Relaxed structures from a DFT study of the etch step (*N)2(*NH)Si(CH3) + H2O(g) → (*N)2(*NH)Si(OH) + CH4(g) (H2O replacing CH3) on β-Si3N4(0001) with 6.0 NH2 and 6.0 NH per nm²

They can include metastable forms, forms that only their symmetry keeps from distorting, and reference structures, such as a clean host or a free molecule. Many lattices were held, and may come from another functional. Learned potentials proposed many of the starting structures, and made any amorphous part.

A slab (44 H, 68 N, 1 O and 45 Si atoms), relaxed in r2SCAN+rVV10 with the first 60 atoms held:
158
Lattice="13.1581 0 0 -6.5791 11.3953 0 0 0 25" pbc="T T F"
H 10.907 0.976 6
H 6.859 1.361 6
H 1.971 1.461 6
H 4.328 4.775 6
H 0.28 5.159 6
H 8.55 5.26 6
H -2.251 8.573 6
H 6.859 8.958 6
H 1.971 9.058 6
H 4.546 1.866 6.36
H -0.657 2.727 6.36
H 9.269 3.005 6.359
H -2.033 5.664 6.36
H 5.922 6.525 6.36
H 2.689 6.803 6.359
H 4.546 9.463 6.36
H -0.657 10.323 6.36
H -3.89 10.602 6.359
N 8.772 0 7.197
Si 10.487 0.212 7.197
Si 7.731 1.379 7.197
Si 1.52 2.207 7.197
N -0.203 2.392 7.197
N 4.609 2.426 7.197
N 8.752 2.779 7.197
N 2.193 3.798 7.197
Si 3.908 4.011 7.197
Si 1.152 5.177 7.197
Si 8.099 6.006 7.197
N -1.97 6.225 7.197
N 6.376 6.191 7.197
N 2.173 6.577 7.197
N -4.386 7.597 7.197
Si -2.672 7.809 7.197
Si 7.731 8.975 7.197
Si 1.52 9.804 7.197
N -0.203 9.989 7.197
N 4.609 10.023 7.197
N -4.406 10.375 7.197
N 4.386 0 8.649
N 10.985 1.02 8.649
N 1.97 1.372 8.649
N 6.783 1.406 8.649
Si 5.059 1.591 8.649
Si -1.152 2.42 8.649
Si 9.251 3.586 8.649
N -2.193 3.799 8.649
N 4.406 4.818 8.649
N 0.203 5.205 8.649
N 8.549 5.171 8.649
Si -1.52 5.389 8.649
Si 5.427 6.218 8.649
Si 2.672 7.384 8.649
N 4.386 7.597 8.649
N -2.173 8.617 8.649
N 1.97 8.969 8.649
N 6.782 9.003 8.649
Si 5.059 9.188 8.649
Si -1.152 10.017 8.649
Si -3.908 11.183 8.649
N 8.773 0 10.132
Si 10.494 0.199 10.102
Si 7.74 1.39 10.101
Si 1.508 2.213 10.095
N -0.218 2.391 10.096
N 4.618 2.415 10.093
N 8.762 2.792 10.095
N 2.193 3.803 10.13
Si 3.914 4 10.101
Si 1.158 5.192 10.102
Si 8.086 6.005 10.102
N -1.961 6.212 10.094
N 6.36 6.186 10.094
N 2.179 6.592 10.094
N -4.385 7.595 10.129
Si -2.665 7.798 10.103
Si 7.737 8.983 10.101
Si 1.504 9.805 10.102
N -0.22 9.991 10.095
N 4.618 10.01 10.094
N -4.402 10.389 10.095
N 1.969 1.389 11.546
N 6.792 8.996 11.549
N 4.383 0.003 11.648
N 10.991 1.001 11.557
N 6.795 1.419 11.555
Si 5.076 1.586 11.55
Si -1.162 2.405 11.559
Si 9.248 3.602 11.556
N 4.41 4.801 11.557
N 0.214 5.218 11.556
N 8.533 5.174 11.555
Si -1.508 5.389 11.557
Si 5.418 6.207 11.556
Si 2.667 7.402 11.555
N 4.385 7.595 11.646
N -2.172 8.604 11.555
N 1.952 8.974 11.555
Si 5.077 9.181 11.553
Si -1.168 10.006 11.557
Si -3.916 11.197 11.556
N -2.189 3.797 11.652
N -0.151 2.411 12.943
N 4.565 2.457 12.933
N 8.756 2.723 12.936
N 6.421 6.215 12.939
N -2.023 6.259 12.932
N 2.174 6.526 12.937
N -0.158 10.015 12.935
N 4.563 10.047 12.933
N -4.452 10.342 12.921
Si 10.478 0.222 13.018
Si 7.726 1.361 13.016
Si 1.54 2.215 12.992
Si 3.897 4.03 13.019
Si 1.141 5.168 13.018
Si 8.119 6.012 13.017
Si -2.687 7.838 13.025
Si 7.716 8.966 13.019
Si 1.535 9.805 13.018
N 2.192 3.802 13.187
N 8.767 7.602 13.18
N 2.193 11.394 13.184
H 4.232 1.811 13.642
H 9.516 2.673 13.616
H -0.487 3.095 13.623
H -2.445 5.628 13.615
H 2.932 6.484 13.619
H 6.09 6.908 13.613
H 4.163 9.412 13.625
H -0.514 10.667 13.634
H -3.893 10.535 13.744
O 2.047 1.359 14.327
N 10.92 1.124 14.425
N 6.726 1.308 14.43
N 4.341 4.924 14.426
N 0.136 5.097 14.421
N 8.683 5.176 14.421
N -2.231 8.71 14.44
N 6.716 8.882 14.428
N 2.092 8.972 14.426
H 8.379 4.22 14.548
H -0.547 5.834 14.536
H 11.906 1.302 14.564
H 6.116 2.099 14.582
H 5.317 5.154 14.556
H 1.775 8.022 14.559
H -1.248 8.879 14.598
H 6.086 9.66 14.576
H 2.208 1.957 15.063
H 10.482 0.801 15.278
H 7.233 1.074 15.274
H 3.894 4.648 15.289
H 0.627 4.907 15.284
H 8.616 5.707 15.279
H -2.7 8.417 15.286
H 7.233 8.674 15.272
H 2.033 9.508 15.282
